When Cd4Zn2STe5 (space group P3m1) is calculated with PET-OMat-S+D3(BJ) (machine-learned potential), the shear modulus (Hill average) is 12.98 GPa, the Young's modulus (Hill average) is 35.36 GPa, the elastic constant C11 is 58.99 GPa, the elastic constant C12 is 33.40 GPa, the elastic constant C13 is 30.48 GPa and the elastic constant C33 is 80.59 GPa.